Computed values

## FeNi2 in P-62m, No. 189, (10-10) slab, 17.6 Å thick film
HSE06 results
remark: doubtful: the cells may be in different spin or electronic states, so their differences needn't come from the stated change
net magnetization: 1.53 μB per atom